DFT results

anisotropic Eliashberg theory in r2SCAN gives CoW₃B₃ in Cmcm an anisotropic Eliashberg Tc (r2SCAN) of 0.2 K.